First-principles data

1. (101) surface of α-cristobalite SiO$_2$ bearing 2.4 trimethylsiloxy and 2.4 OH groups per square nanometer, O atom (in C2H4O2; bonded to C, and to Si of the surface; accepting an H bond from O) of reacted acetic acid (turned into C3H7O2 (with CH3 from the slab, on Si)), surface coverage 0.61 nm⁻²: r2SCAN+rVV10 (remark: one of several forms of this termination; other products may be lower) bond length O-C 1.44 Å, bond length O-Si (to the surface) 1.65 Å, hydrogen-bond length from H to its acceptor (accepted from O) 1.85 Å, height above the adsorbate-free surface's top heavy atom -1.7 Å